Calculated properties

We ran PBEsol on r²SCAN geometries on the coherent twin interface on the (111) plane in BAs (boron arsenide) (F4̄3m) (rotation-type twin) (remark: not checked against measurements) and found that its fault energy per unit area is -0.3 mJ/m². When the (111) ISF in Pt (platinum) (Fm3̄m) (compressed by 3% perpendicular to the plane, with the work term for that constant stress included) is calculated with PBEsol on r²SCAN geometries (remark: not checked against measurements), the fault energy per unit area is 407 mJ/m². When the (111) ISF in InAs (indium(III) arsenide) (F4̄3m) (biaxially compressed by 2% in the plane) is calculated with HSE06 on r²SCAN geometries (remark: not checked against measurements), the fault energy per unit area is 21.2 mJ/m². When the antiphase domain boundary on (110) in InP (indium(III) phosphide) (F4̄3m) (after in-plane rigid-body translation from the ideal structure, free electron concentration 2×10²⁰ cm⁻³) is calculated with PBEsol on r²SCAN geometries (remark: not checked against measurements), the fault energy per unit area is 380 mJ/m².